Simulation summary

Q: What does ωB97X-D3(BJ) give for gaseous SrMe⁻ (singlet, anion of: methylstrontium)?
A: The Sr–C distance is 2.575 Å.

Task: estimate the ωB97X-D3(BJ) result for gaseous SrMe (name: methylstrontium).
Answer: Sr–C distance 2.504 Å

Task: estimate the ωB97X-D3(BJ) result for gaseous SrCp2 (name: bis(cyclopentadienyl)strontium).
Answer: Sr(center)–C(ligand) distance 2.773 Å and centroid–Sr–centroid angle of the Cp rings 178 deg